Simulation summary

RPBE predicts that diffusion of the substitutional Ti–V_Ru complex along the [1-10]-axis Σ3 (111) symmetric tilt grain boundary of RuAl (CsCl type) (remark: not checked against measurements; the defect's lowest form includes an antisite, and might come apart; not relaxed in its magnetic state) has a segregation energy from the same defect in bulk RuAl (negative if bound) of -1.08 eV.